Calculated properties

formula & space group & theory & c13 [GPa] & c33 [GPa] & c44 [GPa] & Poisson's ratio (Hill) & speed of sound (longitudinal, polycrystalline) [km s⁻¹] & polycrystalline transverse sound velocity [km s⁻¹] \\
\hline
ordered Na0.5Li0.5BeP & P-3m1, no. 164 & DFT-r2SCAN & 11.46 & 61.23 & 24.15 & 0.188 & 7.677 & 4.759 \\